DFT results

At the DFT-PBEsol level, an atomically thin sheet of Nb2PdS6 (+1% in-plane biaxial strain) shows a mean distance to the nearest neighbour of 2.394 Å, a height between the outermost atoms of 3.610 Å, a shortest distance from S to its first shell of neighbours of 2.325 Å and a longest distance from S to its first shell of neighbours of 2.592 Å.
At the DFT-PBEsol level, an atomically thin sheet of Sn3HfSe8 (-1% in-plane biaxial strain) shows a mean distance to the nearest neighbour of 2.681 Å, a height between the outermost atoms of 3.253 Å, a shortest distance from Sn to its first shell of neighbours of 2.688 Å and a longest distance from Sn to its first shell of neighbours of 2.747 Å.
At the DFT-PBEsol level, an atomically thin sheet of MoNbS3Se (-1% in-plane biaxial strain) shows a mean distance to the nearest neighbour of 2.425 Å, a height between the outermost atoms of 3.284 Å, a shortest distance from Mo to its first shell of neighbours of 2.394 Å and a longest distance from Mo to its first shell of neighbours of 2.535 Å.
According to r2SCAN+D3(BJ), SnMgO2 (No. 74) (under uniaxial strain of -3.6% in the [010] direction, other dimensions fixed) has a mean distance to the nearest neighbour of 2.019 Å, a shortest distance from Mg to its first shell of neighbours of 1.967 Å and a longest distance from Mg to its first shell of neighbours of 1.967 Å.
At the DFT-PBE level, orthorhombic tridymite (silica) (No. 20) (biaxially strained by +3% in the (100) plane, cell otherwise fixed) shows a mean distance to the nearest neighbour of 1.625 Å, a shortest distance from Si to its first shell of neighbours of 1.623 Å and a longest distance from Si to its first shell of neighbours of 1.632 Å.
According to DFT-PBE, NaFeAs (P4/nmm) (+2% uniaxial strain along [001], other dimensions held) (remark: doubtful) has a mean distance to the nearest neighbour of 2.563 Å, a shortest distance from Na to its first shell of neighbours of 3.000 Å and a longest distance from Na to its first shell of neighbours of 3.331 Å.
According to DFT-PBE, CuRh2 (No. 140) (biaxially strained by +1.5% in the (100) plane, cell otherwise fixed) has a mean distance to the nearest neighbour of 2.472 Å, a shortest distance from Cu to its first shell of neighbours of 2.325 Å and a longest distance from Cu to its first shell of neighbours of 2.596 Å.
At the DFT-PBEsol level, W2MoSi6 (C222) (+3% shear strain between [001] and [010]) shows a mean distance to the nearest neighbour of 2.545 Å, a shortest distance from Si to its first shell of neighbours of 2.541 Å and a longest distance from Si to its first shell of neighbours of 2.675 Å.
At the DFT-PBEsol level, WSeO6 (No. 129) (in the WMoO6 lattice) shows a mean distance to the nearest neighbour of 1.748 Å and a mean distance from the Se site to its 5 nearest neighbours of 1.777 Å.
According to DFT-PBEsol, trigonal tellurium (No. 152) (remark: doubtful) has a mean distance to the nearest neighbour of 2.928 Å.
At the DFT (LDA) level, Ni6SbSe2 (No. 107) (in the Ni6SbTe2 lattice) shows a mean distance to the nearest neighbour of 2.422 Å.
At the DFT-PBE level, W3GeSi5 (Cm) (+4.5% shear strain between [001] and [010]) shows a mean distance to the nearest neighbour of 2.587 Å, a shortest distance from Si to its first shell of neighbours of 2.574 Å and a longest distance from Si to its first shell of neighbours of 2.742 Å.
At the DFT-PBEsol level, Ag2ZnSnS4 (I-42m) (+1.5% biaxial strain in the (110) plane, other dimensions held) shows a mean distance to the nearest neighbour of 2.415 Å, a shortest distance from Zn to its first shell of neighbours of 2.361 Å and a longest distance from Zn to its first shell of neighbours of 2.373 Å.
According to DFT-PBEsol, RuFeCr2N (No. 123) (biaxially strained by +2% in the (110) plane, cell otherwise fixed) has a mean distance to the nearest neighbour of 2.040 Å, a shortest distance from N to its first shell of neighbours of 1.866 Å and a longest distance from N to its first shell of neighbours of 1.902 Å.
At the DFT-PBEsol level, Ti10Ge5Si (No. 38) (biaxially strained by +3% in the (100) plane, cell otherwise fixed) shows a mean distance to the nearest neighbour of 2.608 Å, a shortest distance from Ti to its first shell of neighbours of 2.557 Å and a longest distance from Ti to its first shell of neighbours of 3.411 Å.
According to DFT-PBE, rubidium hexachloropalladate (No. 225) (in the Cs2PdCl6 lattice) has a mean distance to the nearest neighbour of 2.659 Å and a mean distance from the Rb site to its 12 nearest neighbours of 3.740 Å.
At the DFT-PBEsol level, Pt2SrBaAs2 (No. 164) (under uniaxial strain of -3% in the [11-20] direction, other dimensions fixed) shows a mean distance to the nearest neighbour of 2.722 Å, a shortest distance from Pt to its first shell of neighbours of 2.426 Å and a longest distance from Pt to its first shell of neighbours of 2.437 Å.
At the DFT (r2SCAN) level, SbFeO2F2 (No. 15) (biaxially strained by +2% in the (100) plane, cell otherwise fixed) shows a mean distance to the nearest neighbour of 1.973 Å, a shortest distance from F to its first shell of neighbours of 1.992 Å and a longest distance from F to its first shell of neighbours of 2.005 Å.
According to DFT-PBE, cuprous oxide (No. 224) (under +2.25% shear between [001] and [110]) has a mean distance to the nearest neighbour of 1.865 Å, a shortest distance from Cu to its first shell of neighbours of 1.864 Å and a longest distance from Cu to its first shell of neighbours of 1.868 Å.
According to DFT-PBE, Ni2Co3Al5 (P-6m2) (on the lattice of Ru2Co3Al5) has a mean distance to the nearest neighbour of 2.551 Å and a mean distance from the Ni site to its 12 nearest neighbours of 2.603 Å.
At the DFT-PBE level, an atomically thin sheet of GaTlSSe shows a mean distance to the nearest neighbour of 2.560 Å, a height between the outermost atoms of 5.100 Å, a lattice constant a of 3.892 Å and a mean distance from the Tl site to its 4 nearest neighbours of 2.678 Å.
At the DFT-PBEsol level, ZnAgLaAs2 (No. 156) (under +3.6% shear between [1-100] and [0001]) shows a mean distance to the nearest neighbour of 2.662 Å, a shortest distance from As to its first shell of neighbours of 2.579 Å and a longest distance from As to its first shell of neighbours of 2.673 Å.
At the DFT-PBEsol level, SnSi3O8 (Cmmm) (on the lattice of GeSi3O8) shows a mean distance to the nearest neighbour of 1.772 Å and a mean distance from the Sn site to its 6 nearest neighbours of 1.959 Å.
At the DFT-PBE level, CoNi2GeAl2 (P4mm) (+2.4% uniaxial strain along [110], other dimensions held) shows a mean distance to the nearest neighbour of 2.499 Å, a shortest distance from Ni to its first shell of neighbours of 2.505 Å and a longest distance from Ni to its first shell of neighbours of 2.942 Å.
At the DFT-PBEsol level, CuNa2F4 (No. 14) (biaxially strained by +1.5% in the (100) plane, cell otherwise fixed) shows a mean distance to the nearest neighbour of 2.025 Å, a shortest distance from F to its first shell of neighbours of 1.909 Å and a longest distance from F to its first shell of neighbours of 1.926 Å.
At the DFT-PBEsol level, GaCr2As (No. 4) (under +2.25% shear between [100] and [010]) shows a mean distance to the nearest neighbour of 2.383 Å, a shortest distance from Ga to its first shell of neighbours of 2.440 Å and a longest distance from Ga to its first shell of neighbours of 3.026 Å.
At the DFT-PBE level, Ni7FeMn6 (No. 123) (biaxially strained by -4.5% in the (001) plane, cell otherwise fixed) shows a mean distance to the nearest neighbour of 2.442 Å, a shortest distance from Fe to its first shell of neighbours of 2.420 Å and a longest distance from Fe to its first shell of neighbours of 2.420 Å.
According to DFT-PBE, an atomically thin sheet of CuCdBr4 has a mean distance to the nearest neighbour of 2.603 Å, a height between the outermost atoms of 3.016 Å, a lattice constant a of 3.995 Å, a lattice constant b of 6.677 Å and a mean distance from the Cu site to its 6 nearest neighbours of 2.649 Å.
At the DFT (LDA) level, zinc-blende aluminum phosphide (No. 216) (under +3.38% shear between [110] and [001]) shows a mean distance to the nearest neighbour of 2.339 Å, a shortest distance from P to its first shell of neighbours of 2.339 Å and a longest distance from P to its first shell of neighbours of 2.368 Å.
At the DFT (r2SCAN) level, AlGaSc2O6 (No. 187) (under uniaxial strain of -2.25% in the [1-100] direction, other dimensions fixed) shows a mean distance to the nearest neighbour of 1.922 Å, a shortest distance from O to its first shell of neighbours of 1.849 Å and a longest distance from O to its first shell of neighbours of 2.121 Å.
At the DFT (LDA) level, an atomically thin sheet of NbOSe shows a mean distance to the nearest neighbour of 2.228 Å, a height between the outermost atoms of 2.768 Å, a lattice constant a of 3.154 Å and a mean distance from the O site to its 3 nearest neighbours of 2.058 Å.
At the DFT-PBEsol level, CuAuGe2 (Pmn21) (on the lattice of IrAuGe2) shows a mean distance to the nearest neighbour of 2.534 Å and a mean distance from the Cu site to its 10 nearest neighbours of 2.751 Å.